Computed values

ZrIrSn (space group No. 190), substitutional Au impurity at the Ir site (Au$_\text{Ir}$) (10-fold site), 1/12 substitution by SCAN+rVV10 -> density of states within about 0.4 eV of the Fermi level 0.310 states/eV per atom
Zr6C3N2 (space group C2/m), neutral N vacancy, 33-atom cell by OFR2 -> density of states within about 0.4 eV of the Fermi level 0.311 states/eV per atom
Mg$_3$Ag$_4$Al (space group No. 166) by LDA -> density of states within about 0.4 eV of the Fermi level 0.258 states/eV per atom
V$_5$GaB$_2$ (space group No. 140), neutral vacancy on the B sublattice (v$_\text{B}$), cell size N$_{atoms}$ = 32 by GGA-PBEsol -> density of states within about 0.4 eV of the Fermi level 0.728 states/eV per atom
Ca2TiIr3 (space group P63/mmc), Sc substituting for Ti, 1 in 6 by GGA-PBEsol -> density of states within about 0.4 eV of the Fermi level 0.707 states/eV per atom
Sc3Pt7Si4 (space group P-1) by r2SCAN-L -> density of states within about 0.4 eV of the Fermi level 0.452 states/eV per atom
MgAgZn$_2$Se$_4$ (space group No. 121), substitutional Hg impurity at the Zn site (Hg$_\text{Zn}$), 1/8 substitution by r²SCAN -> density of states within about 0.4 eV of the Fermi level 0.522 states/eV per atom
ZrIr$_2$Zn (space group No. 225) by GGA-PBEsol -> density of states within about 0.4 eV of the Fermi level 0.216 states/eV per atom